Computed values

Pr3Mg (I4/mmm)
functional: r2SCAN
volume: 32.5 Å³ per atom

rock-salt HfC (Fm-3m)
functional: r2SCAN
volume: 12.5 Å³ per atom

HfZr2Ge2 (No. 127)
functional: r²SCAN+rVV10
volume: 19.1 Å³ per atom

MnFe3Co4 (No. 229)
functional: r2SCAN
volume: 11.5 Å³ per atom